Calculated properties

PBE run on tetragonal AgO4I (I41/a, tetragonal) (remark: doubtful) finished: density of states within about 0.4 eV of the Fermi level = 0.112 states/eV per atom
r2SCAN run on o-zirconium ruthenium phosphide, Hf substituting for Zr, 25% Hf-doped finished: density of states within about 0.4 eV of the Fermi level = 0.508 states/eV per atom
vdW-DF2 run on tetragonal Ru2Cu3Al5 (P4/mmm, tetragonal), Zn substituting for Al (next to 6 Al and 8 Ru), 1 out of 20 finished: density of states within about 0.4 eV of the Fermi level = 0.340 states/eV per atom
LDA run on cubic Laves phase ScNi2 finished: density of states within about 0.4 eV of the Fermi level = 0.822 states/eV per atom
r2SCAN run on Pt3PdSi2 (Amm2) finished: density of states within about 0.4 eV of the Fermi level = 0.176 states/eV per atom
PBEsol run on tetragonal ScZrCu2 (P4/mmm, tetragonal) finished: density of states within about 0.4 eV of the Fermi level = 1.043 states/eV per atom
PBEsol run on quasi-skutterudite Ca3Rh4Sn13, Al substituting for Sn (12-fold site), 1 out of 26 finished: density of states within about 0.4 eV of the Fermi level = 0.401 states/eV per atom
r2SCAN+D3(BJ) run on PtSTe (P-3m1), neutral S-on-Te antisite, 24-atom cell finished: density of states within about 0.4 eV of the Fermi level = 0.337 states/eV per atom
PBEsol run on tetragonal TaNbW2CN3 (P4mm, tetragonal) finished: density of states within about 0.4 eV of the Fermi level = 0.370 states/eV per atom
PBEsol run on osbornite (titanium nitride), Zr substituting for Ti, 25% Zr-doped finished: density of states within about 0.4 eV of the Fermi level = 0.416 states/eV per atom
r2SCAN+rVV10 run on Sn2S2SeTe (P3m1) finished: density of states within about 0.4 eV of the Fermi level = 0.200 states/eV per atom
r2SCAN run on hexagonal CaHgGeSb2 (P-6m2, hexagonal), Na substituting for Ca, 1 out of 6 finished: density of states within about 0.4 eV of the Fermi level = 0.463 states/eV per atom
PBEsol+SOC run on cubic In4Sb3N (P-43m, cubic) finished: density of states within about 0.4 eV of the Fermi level = 0.376 states/eV per atom
r2SCAN run on tetragonal Mg3CdCu8 (P-4m2, tetragonal), neutral Cu monovacancy (site 1 of 2), 24-atom host supercell finished: density of states within about 0.4 eV of the Fermi level = 0.352 states/eV per atom
GFN1-xTB (tight binding) run on trigonal Pt5S2Se8 (P-3m1, trigonal), Bi substituting for Se (site 2 of 4), 1 out of 32 finished: density of states within about 0.4 eV of the Fermi level = 0.341 states/eV per atom
r2SCAN run on rhombohedral Si7CGe6 (R3m, rhombohedral), neutral Si monovacancy (site 3 of 7), 42-atom host supercell finished: density of states within about 0.4 eV of the Fermi level = 0.209 states/eV per atom
PBEsol run on tetragonal divanadium hydride (V2H) (I41/amd, tetragonal), neutral interstitial N, 24-atom host supercell finished: density of states within about 0.4 eV of the Fermi level = 0.538 states/eV per atom
PBEsol run on orthorhombic Li2MnFeO4 (Pmm2, orthorhombic), Mg substituting for Li (site 2 of 2), 12.5% Mg-doped finished: density of states within about 0.4 eV of the Fermi level = 0.379 states/eV per atom, spin polarisation near the Fermi level = -56.89 %, net spin moment of the cell = 25 μB, largest spin moment on one atom = 3.697 μB
PBE run on trigonal InAl5As6 (P-3m1, trigonal), neutral As monovacancy (site 3 of 3), 36-atom host supercell finished: density of states within about 0.4 eV of the Fermi level = 0.255 states/eV per atom
r2SCAN run on CuAl2-type AgIn2, neutral In monovacancy, 24-atom host supercell finished: density of states within about 0.4 eV of the Fermi level = 0.405 states/eV per atom
PBEsol run on hexagonal ZrZn3 (P63/mmc, hexagonal) finished: density of states within about 0.4 eV of the Fermi level = 0.395 states/eV per atom
LDA run on hexagonal WMoO2S2 (P-6m2, hexagonal), In substituting for Mo, -1% biaxial strain in the (0001) plane (indexed on the ordered cell), 1 in 4 (remark: doubtful) finished: density of states within about 0.4 eV of the Fermi level = 0.269 states/eV per atom
r2SCAN run on tetragonal MgHf2N3I (P4/mmm, tetragonal) finished: density of states within about 0.4 eV of the Fermi level = 0.193 states/eV per atom
PBE run on rutile-type iridium oxide finished: density of states within about 0.4 eV of the Fermi level = 0.468 states/eV per atom